{"compound": "Si", "space_group": "Fd-3m", "system": "interstitial Zr at the 30° Shockley partial, Burgers vector 1/6⟨112⟩, line along ⟨110⟩, glide plane (111), core structure: glide set, with its core atoms paired along the line, one defect per 15.4 Å of line", "method": "DFT-r2SCAN", "remark": "this method missed its lab check", "binding energy to the dislocation (positive if they attract, charge +1) [eV]": 0.79, "binding energy to the dislocation (positive if they attract, charge 0) [eV]": 0.99}
{"compound": "SiC", "space_group": "F-43m", "system": "Al on Si's site at the Si core of the 30° Shockley partial, Burgers vector 1/6⟨112⟩, line along ⟨110⟩, glide plane (111), core structure: glide set, with its core atoms paired along the line, one defect per 12.3 Å of line", "method": "dielectric-dependent r2SCAN hybrid on r2SCAN geometries", "remark": "the same calculation in r2SCAN missed its lab check in Si", "binding energy to the dislocation (positive if they attract, Fermi level at mid-gap, charge +1 at the core and -1 in the bulk) [eV]": 0.86}